Calculated properties

Calculations on a complex of Sc at the Ga position and Cd at the Ga position in wurtzite gallium mononitride (space group P63mc) (charge -1, atom: Sc with 4 N at 2.01 to 2.08 Å, part of the defect) with r²SCAN ΔSCF (remark: such values missed their lab check, which had only other elements) yield a Sc 2p binding energy minus that of scandium substituting for gallium in charge state 0 of -0.60 eV, an initial-state contribution to the Sc 2p core-level shift relative to substitutional Sc on the Ga site in charge state 0 of -0.58 eV and a final-state contribution to the Sc 2p core-level shift relative to Sc on the Ga site in charge state 0 of -0.02 eV.
With r²SCAN ΔSCF, we obtain for a complex of F at the O position and Al at the Sc position in cubic scandium(III) oxide (space group Ia-3) (charge +1, on the Sc site with 6 O at 2.12 Å, atom: Sc with 5 O at 2.03 to 2.16 Å and 1 F at 2.27 Å, 2.3 Å from the defect) (remark: such values missed their lab check, which had only other elements) a ΔEB(Sc 2p) relative to the same site in the perfect lattice of 0.46 eV, a Sc 2p core-level shift with respect to the site-averaged pristine bulk value of 0.43 eV, an initial-state component of the scandium 2p XPS chemical shift, referenced to the same crystallographic site in the defect-free host of 0.46 eV and a core-hole screening component of the scandium 2p XPS chemical shift vs. the same crystallographic site in the defect-free crystal of 0.00 eV.
With r²SCAN ΔSCF, we obtain for Sc on Hf's site next to Ta on Hf's site in HfZrO4 (space group Pc) (polar orthorhombic phase, Hf and Zr in alternate (001) planes, charge 0, atom: Sc with 7 O at 2.06 to 2.42 Å, part of the defect) (remark: such values missed their lab check, which had only other elements) a Sc 2p binding energy minus that of scandium substituting for hafnium in charge state -1 of 0.16 eV, an initial-state contribution to the Sc 2p core-level shift relative to substitutional Sc on the Hf site in charge state -1 of 0.14 eV and a final-state contribution to the Sc 2p core-level shift relative to Sc on the Hf site in charge state -1 of 0.02 eV.